Formula & System & Method & Remark & Result \\
\hline
bare TiN(100) & reaction Mo(CO)6 → Mo(CO)5* + CO* at a full inhibitor layer of pivalic acid (bound by tBuCOOH → C5H9O2* + ½ H2; 3.9 per nm²), 1.78 nm² cell & rev-vdW-DF2//r2SCAN+rVV10 & not checked against measurements; from a constrained structure, not a true saddle; the reference layer relaxed to a lower form & apparent activation energy relative to the separated reactants 5.88 eV; ΔE‡ shift of the TS level by the inhibitor (inhibited − uninhibited, best site on each) 6.45 eV \\
clean W(110) surface & reaction Mo(NMe2)4 → Mo(NMe2)3* + NMe2* (Mo(NMe2)4 = tetrakis(dimethylamido)molybdenum) at a full inhibitor layer of butanethiol (bound by BuSH → C4H9S* + ½ H2; 6.1 per nm²), 1.48 nm² cell & optB88-vdW//r2SCAN+rVV10 & not checked against measurements; a surface atom is drawn up, over an unknown barrier; from a constrained structure, not a true saddle & apparent activation energy relative to the separated reactants 8.28 eV; reaction barrier from the adsorbed state 8.90 eV; ΔE‡ shift of the TS level by the inhibitor (inhibited − uninhibited, best site on each) 12.45 eV \\
bare Ru(0001) & reaction Ru(tmm)(CO)3 → Ru(tmm)(CO)3* (between the inhibitors; Ru(tmm)(CO)3 = tricarbonyl(trimethylenemethane)ruthenium) at a full inhibitor layer of FC6H4NH2 (bound by FC6H4NH2 → C6H5NF* + ½ H2; 2.5 per nm²), less one molecule per cell,, 1.57 nm² cell & r2SCAN+rVV10 & not checked against measurements; the top may be a constrained point on the way into the layer & apparent activation energy relative to the separated reactants -0.23 eV; reaction barrier from the adsorbed state 0.33 eV \\
amorphous HfO₂ surface bearing 6.7 OH groups per nm² & reaction O-H* + ZrCl4 → O-ZrCl3* + HCl at a full inhibitor layer of (dimethylamino)trimethylsilane (bound by SiMe3(NMe2) + H* → SiC3H9* + C2H7N; 2.5 per nm²), 1.19 nm² cell & HSE06-D3(BJ)//r2SCAN+rVV10 & not checked against measurements; one patch of a glass that a learned potential made & apparent activation energy relative to the separated reactants -0.52 eV; reaction barrier from the adsorbed state 0.96 eV; ΔE‡ shift of the TS level by the inhibitor (inhibited − uninhibited, best site on each) 1.35 eV; reaction energy from the separated reactants to the adsorbed products -0.81 eV; reaction energy from the separated reactants to the separated products -0.60 eV \\
amorphous SiO₂ surface bearing 4.1 OH groups per nm² & reaction [C6H5O]* + HfCl4 → Cl* + [C6H5O]HfCl3 at a full inhibitor layer of phenol (bound by phenol + OH* → C6H5O* + H2O; 4.1 per nm²), less one molecule per cell,, 1.45 nm² cell & ωB97M-V//r2SCAN+rVV10 & not checked against measurements; an unconfirmed saddle; one patch of a glass that a learned potential made; the slab has a lower form & apparent activation energy relative to the separated reactants 0.58 eV; reaction barrier from the adsorbed state 1.27 eV \\
clean Cu(111) surface & reaction Ru(tmm)(CO)3 → Ru(CO)3* + tmm* (Ru(tmm)(CO)3 = tricarbonyl(trimethylenemethane)ruthenium) at a full inhibitor layer of 1,2,4-triazole (bound by triazole → C2H2N3* + ½ H2; 5.4 per nm²), 1.48 nm² cell & rev-vdW-DF2//r2SCAN+rVV10 & not checked against measurements; a lower path may exist; from a constrained structure, not a true saddle; the inhibitors move aside, over an unknown barrier & apparent activation energy relative to the separated reactants 1.90 eV; reaction barrier from the adsorbed state 2.31 eV; ΔE‡ shift of the TS level by the inhibitor (inhibited − uninhibited, best site on each) 1.90 eV \\
pristine cubic TaN(100), distorted & reaction Hf(NMe2)4 → Hf(NMe2)3* + NMe2* (Hf(NMe2)4 = tetrakis(dimethylamido)hafnium) at a full inhibitor layer of aniline (bound by aniline → C6H6N* + ½ H2; 3.9 per nm²), less one molecule per cell,, 1.54 nm² cell & optB88-vdW//r2SCAN+rVV10 & not checked against measurements; a structure isn't fully relaxed; from a constrained structure, not a true saddle; its electronic state is in doubt; the ideal slab's distortion is peculiar to this cell; the true top may be higher & apparent activation energy relative to the separated reactants 1.98 eV; reaction barrier from the adsorbed state 3.23 eV; ΔE‡ shift of the TS level by the inhibitor (inhibited − uninhibited, best site on each) 4.82 eV \\
amorphous Al2O3 with 7.2 OH per nm² & reaction [C6H5N]H* + InCp → [C6H5N]In* + CpH (InCp = (cyclopentadienyl)indium) at a full inhibitor layer of aniline (bound by aniline + OH* → C6H6N* + H2O; 4.5 per nm²), less one molecule per cell,, 1.11 nm² cell & optB88-vdW//r2SCAN+rVV10 & not checked against measurements; one patch of a glass that a learned potential made; the slab has a lower form & apparent activation energy relative to the separated reactants 0.76 eV; reaction barrier from the adsorbed state 1.31 eV; reaction energy from the separated reactants to the adsorbed products 0.15 eV; reaction energy from the separated reactants to the separated products 0.78 eV \\